Simulation summary

crystal & space group & case & theory & remark & result & observed \\
\hline
protolytic elimination of C2H6 from Ga(C2H5)3 + CH3SH to form Ga(C2H5)2(CH3S) in the gas phase & - & - & r2SCAN-D4//ωB97X-D3(BJ) & - & H(products) − H(reactants) at 298 K -122.5 kJ/mol & - \\
molybdenum (Mo) & Im-3m, #229 & interstitial N paired with Ta substituting for Mo, periodic simulation cell of 108 sites & RPBE on rescaled r2SCAN geometries & not checked against measurements; only an order of magnitude, with no vibrational entropy & log10 of the equilibrium association constant K = [XY]/([X][Y]) in dilute solution at 100 °C (pair and free-solute concentrations per host atom) 3.8; log10 of the equilibrium association constant K = [XY]/([X][Y]) in dilute solution at 400 °C (pair and free-solute concentrations per host atom) 2.4 & - \\
aqueous cleavage of the Si-O bond of Si(OH)2-O in the ring Si(OH)2O(SiH2O)3 (a cluster model of SiO2) by HF with H3PO4 & - & 3 more waters included explicitly, 1 mol dm⁻³ etchant with its components already associated, proceeds associatively & PBE0-D3(BJ)/SMD//B3LYP-D4 & this method missed its lab check & Gibbs free energy barrier at 25 °C (largest rise from the reactants or any preceding minimum) 59.9 kJ/mol; decadic logarithm of the Eyring–Polanyi rate per bond in s⁻¹ at 25 °C with the pre-formed etchant complex at 1 mol dm⁻³ 2.3 & - \\
In-Ga-O in the amorphous phase (In:Ga at. ratio 2:1) & - & O atom (bonded to 2 In and 1 Ga at 1.85 to 2.23 Å), undefected host, quenched structure no. 5 & r2SCAN with semicore states & such values missed their lab check; a learned potential made the glass & ¹⁷O NMR quadrupolar coupling parameter C_Q 3.33 MHz & - \\
titanium (Ti) & P6_3/mmc, #194 & (11-27) face, stepped surface with (0001) terraces, unreconstructed & LDA on rescaled PBEsol geometries & not checked against measurements & surface energy σ 2.38 J/m^2 & Ti (phase not stated): mean surface energy = 1.7 J/m² (high temperature, printed temperature unit doubtful) \\
amorphous indium gallium zinc oxide with an atomic ratio of In:Ga:Zn = 1:3:6 & - & O atom (bonded to 4 Zn; 3.08 Å from the defect) at interstitial H (charge -1; as a hydroxyl; nearest metals Zn at 2.4 Å, Ga at 2.4 Å, Zn at 2.5 Å, Zn at 2.6 Å and Ga at 2.6 Å) & LAK on r2SCAN geometries & such values missed their lab check; a learned potential made the glass; metals trap two of the electrons, and in HSE06 such forms are almost never as stable as charge +1; includes a lasting rearrangement of the glass & ¹⁷O NMR quadrupolar coupling parameter C_Q 3.72 MHz & - \\
hafnium orthosilicate (HfSiO4) & I4_1/amd, #141 & Hf-site Ti neighboring Hf-site La, charge +1, spin 1, about C1 symmetry, nucleus: La with 8 O at 2.31 to 2.46 Å, part of the defect, 4.83 Å from the atom with the most spin & PBEsol on HSE06 geometries & the isotropic part lacks core polarization & A_iso(¹³⁹La) 6.54 MHz; anisotropic ¹³⁹La hyperfine coupling constant b (A∥ = a + 2b) -6.87 MHz & - \\
hydroxylated w-ZnO(10-10), 3.0 OH_t + 3.0 OH_b + 3.0 H2O per nm² & - & C atom (in C2H6Al; bonded to 3 H and Al; one of 2 alike) of the adsorbed product of the step O-H* + AlMe3 → O-AlMe2* + CH4, surface coverage 0.75 nm⁻² & PBEsol ΔSCF on r2SCAN+rVV10 geometries & its lab check passed, but had no case like this; the product may have lower forms & binding energy Eb of the carbon 1s level with respect to the vacuum level of the surface without adsorbates (calibrated to one measured line) 287.86 eV & - \\
wurtzite AlN & P63mc & Ga on Al's site next to Zn on Al's site, charge +1, spin 1, about Cs symmetry, nucleus: Al with 4 N at 1.87 to 1.91 Å, 1.91 Å from the atom with the most spin, mean of 2 alike & PBEsol on HSE06 geometries & - & e²qQ/h of ²⁷Al 3.87 MHz; Voronoi spin population of the atom 0.001 electrons & - \\
sapphire (aluminum oxide) & - & Al-site Hg, charge 0, spin 1/2, about C1 symmetry, nucleus: Al with 6 O at 1.84 to 1.97 Å, 1.89 Å from the atom with the most spin & PBEsol on HSE06 geometries & - & e²qQ/h of ²⁷Al -2.83 MHz; Voronoi spin population of the atom -0.002 electrons & - \\
polar orthorhombic (Pca21) Hf0.5Zr0.5O2 with Ba on 6.25% of the cation sites and Nb on 12.5% of the cation sites & - & stress-free, one quasi-random Hf13Zr13Nb4Ba2O64 cell, uniform polarization reversal with the polar and spacer layers swapping roles & HSE06 on r2SCAN+rVV10 geometries & not checked against measurements; may be too low, as this method's own top may lie elsewhere; another path to the same state is lower & transition-state energy for polarization switching, relative to the initial polar state 10.9 meV per formula unit & - \\
reaction Sc(MeCp)3* → Sc(MeCp)2* + (MeCp)* on Al/Sc-terminated Al3Sc(111) precovered with 2.0 (MeCp) per nm² & - & slab cell with a surface area of 2.03 nm² & RPBE//rev-vdW-DF2 & the barrier may be too high, as the path starts above the reactants' lowest state; the surface itself rearranges; the layer rearranges into a higher form than its reference, and a lower one may exist; any barrier to entering the layer is left out; no saddle, and the path may rise further & E_max(proposed path) − E(gas-phase reactant) 2.29 eV & - \\